DFT results

formula & symmetry & functional & volume per atom [Å3/atom] \\
\hline
hexagonal Ca-Hg compound CaHg2 & #191 & r2SCAN & 25.2 \\
monoclinic vanadium technetium oxide V2TcO5 & #15 & r2SCAN+U & 10.7 \\